{"formula": "zincblende InP", "case": "In antisite on the P site (InP), charge -1, spin 1/2, about Cs symmetry, nucleus: In with 4 In at 2.63 to 2.79 Å, part of the defect and with the most spin", "xc": "hybrid DFT (HSE06)", "remark": "the isotropic part lacks core polarization", "A_iso(¹¹⁵In) [MHz]": -135, "b(¹¹⁵In) (A∥ = a + 2b) [MHz]": 139}